compound & case & method & remark & barrier height from the adsorbed reactant to the transition state [eV] \\
\hline
the reaction HCOOH* → HCOO* + H* on Mo(321) precovered with 7.2 Cl per nm² & 1.11 nm² cell & rev-vdW-DF2 & this method missed its lab check on clean surfaces' barriers; the layer rearranges into a higher form than its reference, and a lower one may exist & 0.35 \\